Calculated properties

When the reaction Al(N(CH3)2)Cl* → Al(N(CH3)2)* + Cl* on Al/Ir-terminated IrAl(110) is calculated with r2SCAN+rVV10//rev-vdW-DF2 (remark: this method puts whole depositions too far uphill), the reaction energy E_rxn, non-interacting separate adsorbates is 0.65 eV.
We ran r2SCAN+rVV10//rev-vdW-DF2 on the reaction SiH* → H* + Si* on Ru(0001) (remark: not checked against measurements) and found that its reaction energy E_rxn, non-interacting separate adsorbates is -0.25 eV.
We ran RPBE//r2SCAN+rVV10 on the etch step *ZrF4 + *O + HF(g) + H2O(g) → *ZrF4-F + *O-H + H2O(g) (HF splitting its H-F bond over ZrF4 and O, with H2O as the proton's relay) on fluorinated monoclinic ZrO2(-111), with 18.0 F per nm² (at a site with one Zr that starts bonded to O at 1.97, O at 1.99, O at 2.24, F at 2.02, F at 2.07, F at 2.16 and F at 2.36 Å, 1.33 nm² cell) (remark: not checked against measurements; the surface is metastable, as it has a lower form) and found that its E_rxn (non-interacting products minus non-interacting reactants) is 1.28 eV.
We ran ωB97M-V//r2SCAN+rVV10 on the reaction [C2H3O2]* + Ru(PhEt)(Et-chd) → [C2H3O2]Ru(PhEt)* + Et-chd (Ru(PhEt)(Et-chd) = (1-ethyl-1,4-cyclohexadiene)(ethylbenzene)ruthenium) at a full inhibitor layer of acetic acid (bound by AcOH + OH* → C2H3O2* + H2O; 0.7 per nm²) on methylated amorphous SiO2 with 2.8 × 10¹⁴ Si-CH3/cm² and 1.4 × 10¹⁴ OH/cm² (SiOCH model) (cell footprint 1.45 nm²) (remark: not checked against measurements; one patch of a glass that a learned potential made; the slab may have a lower form) and found that its reaction energy to the fully separated products, referenced to the separated reactants is 2.56 eV.
We ran optB88-vdW//rev-vdW-DF2 on the transfer of one hydrogen atom from adsorbed CH3NH2 to the Mo/N-terminated β-Mo2N(001) surface to leave adsorbed CH2NH2 (remark: not checked against measurements; the program warned about an electronic state) and found that its reaction energy E_rxn, non-interacting separate adsorbates is -0.01 eV.
When the reaction CH3CHC(O)CCHC* → CH2CHC(O)CCHC* + H* on Mo(110) is calculated with optB88-vdW//rev-vdW-DF2 (remark: not checked against measurements), the reaction energy E_rxn, non-interacting separate adsorbates is -0.44 eV.
When the reaction SiF3N(CH3)2* → SiF2N(CH3)2* + F* on Si-terminated CoSi2(111) is calculated with RPBE//rev-vdW-DF2 (remark: not checked against measurements), the reaction energy E_rxn, non-interacting separate adsorbates is -0.49 eV.
We ran r2SCAN+rVV10//rev-vdW-DF2 on scission of surface-bound CH3C into surface-bound CH3 and a carbon adatom on the Si termination of TaSi2(10-12) (remark: not checked against measurements; the surface itself rearranges) and found that its reaction energy E_rxn, non-interacting separate adsorbates is 0.52 eV.
We ran HSE06-D3(BJ)//r2SCAN+rVV10 on the reaction Hf(NMe2)4 → HfC8H24N4(H)* (in which the surface's O-H bond parts, with what it took from the surface in brackets; Hf(NMe2)4 = tetrakis(dimethylamido)hafnium) at a full inhibitor layer of butanethiol (bound by BuSH + OH* → C4H9S* + H2O; 3.3 per nm²) on amorphous HfO2 with 6.7 OH per nm² (1.19 nm² cell) (remark: not checked against measurements; one patch of a glass that a learned potential made) and found that its reaction energy from the separated reactants to the adsorbed products is -1.68 eV.
We ran RPBE//rev-vdW-DF2 on the elementary step CF2O* + * → CF2* + O* on Rh(211) (remark: not checked against measurements) and found that its reaction energy E_rxn, non-interacting separate adsorbates is -0.38 eV.
We ran rev-vdW-DF2 on the reaction SiHCl* → SiH* + Cl* on Si-terminated ZrSi2(021) (axes c < a < b) (remark: not checked against measurements) and found that its reaction energy E_rxn, non-interacting separate adsorbates is -0.80 eV.
When the reaction [C6H6N]* + HfCl4 → Cl* + [C6H6N]HfCl3 at a full inhibitor layer of aniline (bound by aniline → C6H6N* + ½ H2; 4.3 per nm²), less one molecule per cell, on clean NiAl(110) (cell footprint 0.92 nm²) is calculated with rev-vdW-DF2//r2SCAN+rVV10 (remark: not checked against measurements), the reaction energy from the separated reactants to the adsorbed products is -0.81 eV and the reaction energy to the fully separated products, referenced to the separated reactants is 0.20 eV.
We ran RPBE//r2SCAN+rVV10 on the reaction O-H* + O-Mg(C5H5)* → (O)2Mg* + CpH (later ligand exchange; following O-H* + MgCp2 → O-Mg(C5H5)* + CpH; the grafted Mg is bonded to one O and two OH of the surface) on hydroxylated MgO (111) surface carrying 13.1 bridging OH per square nanometre (cell cross-section 0.91 nm² parallel to the surface) (remark: not checked against measurements) and found that its net reaction energy to the desorbed, separated products is 1.85 eV.
We ran rev-vdW-DF2//r2SCAN+rVV10 on the reaction Ru(PhEt)(Et-chd) → RuC8H12(H)* + C8H10* (addition of the surface's N-H to its Et-chd ligand and its Ru, with what it took from the surface in brackets, in which further bonds part too; Ru(PhEt)(Et-chd) = (1-ethyl-1,4-cyclohexadiene)(ethylbenzene)ruthenium) on β-Si3N4(0001) surface with OH and NH densities of 6.0 and 6.0 nm⁻², respectively (cell footprint 1.50 nm²) (remark: not checked against measurements; other bonds change too; the path runs on past a lower product; the slab has a lower form) and found that its reaction energy from the separated reactants to the adsorbed products is 1.28 eV.
We ran r2SCAN+rVV10 on the reaction Cl* + H* → HCl(g) (recombinative desorption) at two bonded surface atoms (Ge-Cl and Ge-H) on otherwise H-terminated Si(110) (cell cross-section 1.25 nm² parallel to the surface) (remark: not checked against measurements) and found that its net reaction energy to the desorbed, separated products is 2.20 eV, its reaction energy ΔE before by-product desorption, products adsorbed is 1.92 eV and its desorption energy of the gas-phase product is 0.29 eV.
We ran r2SCAN on r2SCAN+rVV10 geometries on the reaction Si-C + H2 → Si-H + H-C of one molecule with one Si-C bond in amorphous SiOCN with 11% H (modelled as Si40O40N18C10H14) (at one 1.99 Å bond picked for a low transition state, with the attacked Si bonded to 2 O, 1 N and 1 C, and the leaving C to 4 Si at angles of 101°, 109° and 119° to the bond) (remark: the same calculation in r2SCAN+rVV10 missed its lab check on reaction energies; the glass is a bond-switching model) and found that its reaction energy ΔE referenced to the isolated molecule and the bare glass, negative if favorable is -0.10 eV.
When the reaction NH2* + H* → NH3(g) (recombinative desorption) at two neighbouring top atoms (Ga-NH2 and Ga-H) on otherwise H-covered GaN(0001) surface at +3.0% biaxial in-plane strain (H coverage of 3/4 monolayer, surface supercell of 1.11 nm²) is calculated with HSE06-D3(BJ)//r2SCAN+rVV10 (remark: not checked against measurements), the net reaction energy to the desorbed, separated products is 2.57 eV, the reaction energy ΔE before by-product desorption, products adsorbed is 0.73 eV and the desorption energy of the gas-phase product is 1.84 eV.
We ran optB88-vdW//r2SCAN+rVV10 on the reaction butanal → C4H8O* (in which its C bonds to the surface's N) on bare TiN(100) (1.16 nm² cell) (remark: not checked against measurements) and found that its reaction energy from the separated reactants to the adsorbed products is -1.02 eV.
When the reaction MoO2Br2 → MoOBr2(H)* + O* (in which its Mo-O bond parts, with what it took from the surface in brackets) on H-passivated Si(100)-2×1 with each dimer atom bonded to one H (cell footprint 1.18 nm²) is calculated with HSE06-D3(BJ)//r2SCAN+rVV10 (remark: not checked against measurements), the reaction energy from the separated reactants to the adsorbed products is -1.88 eV.
We ran r2SCAN+rVV10//rev-vdW-DF2 on the reaction SiH2F* → SiHF* + H* on Si/Ti-terminated C54-TiSi2(131) (axes a < b < c) (remark: not checked against measurements) and found that its reaction energy E_rxn, non-interacting separate adsorbates is 0.12 eV.
When the elementary step CH2N* + * → CH2* + N* on Cu(111) is calculated with rev-vdW-DF2 (remark: not checked against measurements), the reaction energy E_rxn, non-interacting separate adsorbates is 1.87 eV.
When the surface reaction CHC(ads) → C2(ads) + H(ads) on Co/Si-terminated CoSi(100) with 13.7 Si adatoms per nm² (1.17 nm² of surface per periodic cell) is calculated with optB88-vdW//rev-vdW-DF2 (remark: not checked against measurements; the surface itself rearranges; the layer rearranges into a higher form than its reference, and a lower one may exist), the reaction energy E_rxn, non-interacting separate adsorbates is 0.59 eV.
We ran rev-vdW-DF2 on CH3CH2CH2_ad → CH3CHCH2_ad + H_ad on δ-Ni2Si (100) (Ni-terminated, axes b < a < c) (remark: not checked against measurements) and found that its reaction energy E_rxn, non-interacting separate adsorbates is -0.27 eV.
When the reaction Hf(NEtMe)4 → C12H31HfN4* + H* (by C-H scission; Hf(NEtMe)4 = tetrakis(ethylmethylamido)hafnium) at a full inhibitor layer of aniline (bound by aniline → C6H6N* + ½ H2; 2.0 per nm²) on W(110) (clean surface) (cell footprint 1.48 nm²) is calculated with rev-vdW-DF2//r2SCAN+rVV10 (remark: not checked against measurements), the reaction energy from the separated reactants to the adsorbed products is -1.12 eV.
When the reaction La-O + H2O → La-OH + H-O of one molecule with one La-O bond in LaAlO3 in non-crystalline form (attack at La in 8-fold O coordination, breaking a typical 2.5 Å bond to O, which has 1 Al and 3 La nearest neighbors and bond angles of 92°, 98° and 104° with that bond) is calculated with rev-vdW-DF2 on r2SCAN+rVV10 geometries (remark: the same calculation in r2SCAN+rVV10 missed its lab check on reaction energies; a learned potential made the glass; other bonds change too; the search is unsure in glasses with a metal; the attacked bond doesn't fully break), the reaction energy ΔE referenced to the isolated molecule and the bare glass, negative if favorable is -0.12 eV.
We ran HSE06-D3(BJ)//r2SCAN+rVV10 on the reaction [C6H6N]* + MoOF4 → F* + [C6H6N]MoOF3 at a full inhibitor layer of aniline (bound by aniline + OH* → C6H6N* + H2O; 4.5 per nm²) on OH-terminated amorphous Al2O3 (7.2 OH nm⁻²) (cell footprint 1.11 nm²) (remark: not checked against measurements; one patch of a glass that a learned potential made; the slab has a lower form) and found that its reaction energy to the fully separated products, referenced to the separated reactants is -0.02 eV.
When the reaction Hf-O + HF → Hf-F + H-O of one molecule with one Hf-O bond in HfAl2O5 in non-crystalline form (at one 2.07 Å bond picked for a low product, with the attacked Hf bonded to 7 O, and the leaving O to 2 Al and 1 Hf at angles of 103° and 104° to the bond) is calculated with rev-vdW-DF2 on r2SCAN+rVV10 geometries (remark: the same calculation in r2SCAN+rVV10 missed its lab check on reaction energies; a learned potential made the glass; other bonds change too; the search is unsure in glasses with a metal; the molecule splits at another bond first; the attacked bond doesn't fully break), the reaction energy ΔE referenced to the isolated molecule and the bare glass, negative if favorable is -1.03 eV.
When the reaction Br* + H* → HBr(g) (recombinative desorption) at an atom of a step's edge and the lower terrace's nearest (C-Br and Si-H) on otherwise H-covered 4H-SiC(0001) with bilayer steps (2.62 nm² cell) is calculated with HSE06-D3(BJ)//r2SCAN+rVV10 (remark: not checked against measurements; a state with two lone dangling bonds may have a lower, spin-polarized form), the net reaction energy to the desorbed, separated products is 2.88 eV.
We ran r2SCAN on r2SCAN+rVV10 geometries on the reaction Si-C + H2 → Si-H + H-C of one molecule with one Si-C bond in H-free a-SiO_xC_y with 9 at.% C (cell composition Si42C10O64) (for cleavage of one typical Si–C bond of length 1.89 Å, Si center bound to 2 O and 2 C, departing C bound to 4 Si, angles at C of 84°, 103° and 112° to the bond) (remark: the same calculation in r2SCAN+rVV10 missed its lab check on reaction energies; the glass is a bond-switching model) and found that its reaction energy ΔE referenced to the isolated molecule and the bare glass, negative if favorable is 0.76 eV.
When the reaction Sc(acac)2* → Sc(CH3C(O)CHC(CH2)O)(acac)* + H* on Al/Sc-terminated Al3Sc(111) (acac: acetylacetonate) is calculated with RPBE//rev-vdW-DF2 (remark: this method puts whole depositions too far uphill), the reaction energy E_rxn, non-interacting separate adsorbates is -0.38 eV.
We ran RPBE//r2SCAN+rVV10 on the reaction Ru(chd)(CO)3 → Ru(chd)(CO)2* + CO* (Ru(chd)(CO)3 = tricarbonyl(1,3-cyclohexadiene)ruthenium) on Pt(111) (clean surface) (cell footprint 1.07 nm²) (remark: not checked against measurements; its electronic state is in doubt) and found that its energy of the adsorbed products relative to the separated reactants, with surface annealing is -1.42 eV.
When the reaction Al(CH3CH(CH2)CH3)3I* + TiI3* → Al(CH3CH(CH2)CH3)2I* + Ti(CH3CH(CH2)CH3)I3* on Al-terminated Al3Ti(110) is calculated with rev-vdW-DF2 (remark: this method puts whole depositions too far uphill), the reaction energy E_rxn, non-interacting separate adsorbates is -0.28 eV.